When SnZr6Mg [#187] is calculated with vdW-DF-C09, the N(E) within ~0.4 eV of E_F is 0.928 states/eV per atom. When Al5Ni2Ti4 [#10] is calculated with PBEsol, the mean atomic volume is 15 Å³ per atom.